Simulation summary

BSe [R-3m], +1.6% biaxial strain in the (0001) plane, other dimensions held by rev-vdW-DF2 → strain energy 6.691 meV atom⁻¹, half-trace of the in-plane stress tensor (compression negative) 4.031 GPa
HfMoC₂ [R3m, no. 160] by r²SCAN → atomic volume 11 Å³/atom
Hg₂Zn₃S₄Se [Imm2, no. 44] by GGA-PBEsol → shear sound speed (polycrystalline) 1.991 km/s, θ_D from the mean sound velocity 237.2 K
Mo₂GaC [P6̄m2, no. 187] by HSE → incompressibility 240 GPa